DFT results

formula & system & theory & remark & result \\
\hline
the reaction cyclo[C(CH)CH(O)CHCCCH]* → CHCCHCCCHCHO* on Ru(10-11) & - & harmonic transition-state theory on rev-vdW-DF2 & this method missed its lab check on barriers & log10(k_1/s⁻¹), forward step, T = 200 °C 3.8; log10(k_1/s⁻¹), forward step, T = 300 °C 5.5; log10(k_1/s⁻¹), forward step, T = 400 °C 6.8; common logarithm of the rate constant of the back reaction in s⁻¹ at 300 °C -1.6 \\
elementary step CH3CHCH2* + * → CH3CHCH* + H* on C54-TiSi2(111) with Si termination & - & harmonic transition-state theory on optB88-vdW//rev-vdW-DF2 & the same calculation in rev-vdW-DF2 missed its lab check on barriers & log10(k_1/s⁻¹), forward step, T = 200 °C 6.0; log10(k_1/s⁻¹), forward step, T = 300 °C 7.3; log10(k_1/s⁻¹), forward step, T = 400 °C 8.2; log₁₀(k_−1/s⁻¹), reverse step, per site with θ = 1 for each reacting adsorbate, T = 300 °C 6.4; log10 of the probability of reaction per surface impingement from the gas at 300 °C -4.6 \\
reaction RhO(Cp)* → RhO* + (Cp)* on Rh(211) & - & harmonic transition-state theory on optB88-vdW//rev-vdW-DF2 & the same calculation in rev-vdW-DF2 missed its lab check on barriers; a bond is so stretched that an adsorbate may be little more than its pieces; the saddle has no imaginary mode on a rigid slab & log10(k_1/s⁻¹), forward step, T = 200 °C 10.6; log10(k_1/s⁻¹), forward step, T = 300 °C 11.1; log10(k_1/s⁻¹), forward step, T = 400 °C 11.4 \\
formation of Al(N(CH3)2)* and F* from Al(N(CH3)2)F* on the CoAl(110) surface terminated by aluminum and cobalt & - & harmonic transition-state theory on RPBE//rev-vdW-DF2 & - & log10(k_1/s⁻¹), forward step, T = 200 °C 5.6; log10(k_1/s⁻¹), forward step, T = 300 °C 7.1; log10(k_1/s⁻¹), forward step, T = 400 °C 8.1; log₁₀(k_−1/s⁻¹), reverse step, per site with θ = 1 for each reacting adsorbate, T = 300 °C 11.8 \\
MoF5* → MoF4* + F* on Mo(110) already carrying 23.2 × 10¹⁴ B adatoms/cm² & 1.12 nm² cell & harmonic transition-state theory on rev-vdW-DF2 & this method missed its lab check on clean surfaces' barriers; a ligand has nearly left the adsorbed molecule; the saddle has no imaginary mode on a rigid slab & log10(k_1/s⁻¹), forward step, T = 200 °C 12.3; log10(k_1/s⁻¹), forward step, T = 300 °C 12.4; log10(k_1/s⁻¹), forward step, T = 400 °C 12.5 \\
reaction MoF* → Mo* + F* on Si-terminated tetragonal MoSi2(112) precovered with 12.1 F per nm² & 1.24 nm² cell & harmonic transition-state theory on rev-vdW-DF2 & this method missed its lab check on clean surfaces' barriers; the surface itself rearranges; the barrier may be too high, as the path starts above the reactants' lowest state; the layer rearranges into a higher form than its reference, and a lower one may exist; may include a further rebuilding of the surface; may be too fast, as any rise to the separated fragments isn't counted & log10(k_1/s⁻¹), forward step, T = 200 °C -15.8; log10(k_1/s⁻¹), forward step, T = 300 °C -10.9; log10(k_1/s⁻¹), forward step, T = 400 °C -7.5 \\
IrH(PF3)2(ads) → IrH(PF3)(ads) + PF3(ads) on mixed-terminated (Al/Ir) IrAl(110) & - & harmonic transition-state theory on RPBE//rev-vdW-DF2 & only an estimate, as no saddle converged & log10(k_1/s⁻¹), forward step, T = 200 °C -0.9; log10(k_1/s⁻¹), forward step, T = 300 °C 1.4; log10(k_1/s⁻¹), forward step, T = 400 °C 3.1; log₁₀(k_−1/s⁻¹), reverse step, per site with θ = 1 for each reacting adsorbate, T = 300 °C -0.7 \\
decomposition of surface-bound OCHNCH(O)CO to surface-bound OCHNCHCO and oxygen adatom on Cu(111) & - & harmonic transition-state theory on optB88-vdW//rev-vdW-DF2 & the same calculation in rev-vdW-DF2 missed its lab check on barriers & log10(k_1/s⁻¹), forward step, T = 200 °C 3.6; log10(k_1/s⁻¹), forward step, T = 300 °C 5.2; log10(k_1/s⁻¹), forward step, T = 400 °C 6.3; log₁₀(k_−1/s⁻¹), reverse step, per site with θ = 1 for each reacting adsorbate, T = 300 °C 8.1 \\
reaction Ti(CH3NCH2)(N(CH3)2)Cl2* → Ti(N(CH3)2)Cl2* + CH3NCH2* on N/Ti-terminated TiN(100) & - & harmonic transition-state theory on r2SCAN+rVV10//rev-vdW-DF2 & the same calculation in rev-vdW-DF2 missed its lab check on barriers & log10(k_1/s⁻¹), forward step, T = 200 °C 0.3; log10(k_1/s⁻¹), forward step, T = 300 °C 2.7; log10(k_1/s⁻¹), forward step, T = 400 °C 4.3; log₁₀(k_−1/s⁻¹), reverse step, per site with θ = 1 for each reacting adsorbate, T = 300 °C 12.7 \\
AlBrCl* ⟶ AlBr* + Cl* at the Al-terminated (110) facet of γ-phase TiAl & - & harmonic transition-state theory on RPBE//rev-vdW-DF2 & - & log10(k_1/s⁻¹), forward step, T = 200 °C 9.2; log10(k_1/s⁻¹), forward step, T = 300 °C 9.8; log10(k_1/s⁻¹), forward step, T = 400 °C 10.2; log₁₀(k_−1/s⁻¹), reverse step, per site with θ = 1 for each reacting adsorbate, T = 300 °C 11.6 \\
loss of one N(CH3)2 ligand from Al(N(CH3)2)3I* to form Al(N(CH3)2)2I* + N(CH3)2* on the aluminum/scandium-terminated Al3Sc(111) facet & - & harmonic transition-state theory on rev-vdW-DF2 & this method missed its lab check on barriers & log10(k_1/s⁻¹), forward step, T = 200 °C 7.6; log10(k_1/s⁻¹), forward step, T = 300 °C 8.6; log10(k_1/s⁻¹), forward step, T = 400 °C 9.4; log₁₀(k_−1/s⁻¹), reverse step, per site with θ = 1 for each reacting adsorbate, T = 300 °C 5.6 \\
the reaction AlH2(iPr-amd)* → AlH(iPr-amd)* + H* on Al/Ni-terminated NiAl(110) & iPr-amd: N,N'-diisopropylacetamidinate & harmonic transition-state theory on optB88-vdW//rev-vdW-DF2 & the same calculation in rev-vdW-DF2 missed its lab check on barriers & log10(k_1/s⁻¹), forward step, T = 200 °C 12.8; log10(k_1/s⁻¹), forward step, T = 300 °C 12.9; log10(k_1/s⁻¹), forward step, T = 400 °C 13.0; log₁₀(k_−1/s⁻¹), reverse step, per site with θ = 1 for each reacting adsorbate, T = 300 °C 11.7; log10 of the probability of reaction per surface impingement from the gas at 300 °C 0.0 \\
reaction TaI* → Ta* + I* on N-terminated ε-TaN(10-11) & - & harmonic transition-state theory on RPBE//rev-vdW-DF2 & - & log10(k_1/s⁻¹), forward step, T = 200 °C 4.7; log10(k_1/s⁻¹), forward step, T = 300 °C 6.0; log10(k_1/s⁻¹), forward step, T = 400 °C 7.0; log₁₀(k_−1/s⁻¹), reverse step, per site with θ = 1 for each reacting adsorbate, T = 300 °C 11.0 \\
decomposition of surface-bound AlHCl to surface-bound AlH and chlorine adatom on W(110) & - & harmonic transition-state theory on r2SCAN+rVV10//rev-vdW-DF2 & the same calculation in rev-vdW-DF2 missed its lab check on barriers & log10(k_1/s⁻¹), forward step, T = 200 °C 6.0; log10(k_1/s⁻¹), forward step, T = 300 °C 7.1; log10(k_1/s⁻¹), forward step, T = 400 °C 7.8; log₁₀(k_−1/s⁻¹), reverse step, per site with θ = 1 for each reacting adsorbate, T = 300 °C 7.6 \\
reaction Al(EtCp)Cl* → AlCl* + (EtCp)* on Al-terminated RuAl(100) & - & harmonic transition-state theory on r2SCAN+rVV10//rev-vdW-DF2 & the same calculation in rev-vdW-DF2 missed its lab check on barriers; no saddle, and the path may rise further & log10(k_1/s⁻¹), forward step, T = 200 °C 5.9; log10(k_1/s⁻¹), forward step, T = 300 °C 7.0; log10(k_1/s⁻¹), forward step, T = 400 °C 7.8; log₁₀(k_−1/s⁻¹), reverse step, per site with θ = 1 for each reacting adsorbate, T = 300 °C 10.5 \\
CHCHC* → CHC* + CH* on Ni-terminated δ-Ni2Si(100) (b < a < c) & - & harmonic transition-state theory on optB88-vdW//rev-vdW-DF2 & the same calculation in rev-vdW-DF2 missed its lab check on barriers & log10(k_1/s⁻¹), forward step, T = 200 °C -5.8; log10(k_1/s⁻¹), forward step, T = 300 °C -2.4; log10(k_1/s⁻¹), forward step, T = 400 °C 0.1; log₁₀(k_−1/s⁻¹), reverse step, per site with θ = 1 for each reacting adsorbate, T = 300 °C 5.1 \\